We ran r2SCAN meta-GGA on an O atom (bonded to 3 In and 1 Ga; 2.66 Å from the defect) at interstitial H (charge +1; as a hydroxyl; nearest metals Ga at 2.4 Å, In at 2.7 Å, Ga at 2.8 Å, In at 2.9 Å and In at 3.1 Å) in amorphous indium gallium oxide with an atomic In:Ga ratio of 1:1 (remark: not checked against measurements; a learned potential made the glass; includes a lasting rearrangement of the glass; without the cell's charged background, about 0.2 eV higher per unit of positive charge; with the core hole its sign may differ) and found that its initial-state O 1s binding-energy shift (relative to its element's mean in the defect-free film) is 0.38 eV and its initial-state O 1s binding-energy shift (relative to the same atom without the defect) is 0.26 eV.